At the HSE06 on r2SCAN geometries level, a Ga atom (bonded to 5 O; 3.31 Å from the defect) at an O vacancy with one H 5.5 Å away (charge +1; as H on metal; the missing O was bonded to 1 In and 2 Ga; the metals nearest to the vacant site are Ga at 1.8 Å, Ga at 2.1 Å, In at 2.3 Å, Ga at 2.8 Å and Ga at 3.3 Å) in amorphous oxide with a metal composition of In:Ga:Zn = 2:3:1 (remark: such values missed their lab check; a learned potential made the glass) shows a ⁷¹Ga quadrupolar coupling constant C_Q of -16.0 MHz.